Q: What does r2SCAN give for a (001) slab of orthorhombic Na2Mo2O7 [#64] (on: anion)?
A: The H adsorption energy at an anion site is -0.40 eV.

Task: estimate the r²SCAN+rVV10 result for a (111) slab of B-V2O5 [#15] (on: anion).
Answer: H adsorption energy at an anion site -1.07 eV

Task: estimate the r²SCAN+U result for a (001) slab of triclinic K2CoCr4O14·2H2O [#2].
Answer: H adsorption energy at an anion site -0.85 eV

Task: estimate the r2SCAN result for a (001) slab of monoclinic K2Sb4O11 [#12] (on: anion).
Answer: H adsorption energy at an anion site -1.50 eV

Q: What does r²SCAN+U give for a (110) slab of monoclinic Ge2MoO6 [#15]?
A: The H adsorption energy at an anion site is -0.95 eV.

Q: What does r²SCAN+U give for a (100) slab of orthorhombic CsCoSiO4 [#33] (on: anion)?
A: The H adsorption energy at an anion site is -1.50 eV.

Task: estimate the r2SCAN result for the (100) surface of MnTiO4 [Cmmm] (on: anion).
Answer: H adsorption energy at an anion site -1.25 eV

Q: What does r²SCAN+U give for the (001) surface of Ti21W2O48 [P222]?
A: The H adsorption energy at an anion site is -0.81 eV.

Task: estimate the r²SCAN+U result for a (112) slab of tetragonal Sc10V4O25 [#82] (on: anion).
Answer: H adsorption energy at an anion site -1.36 eV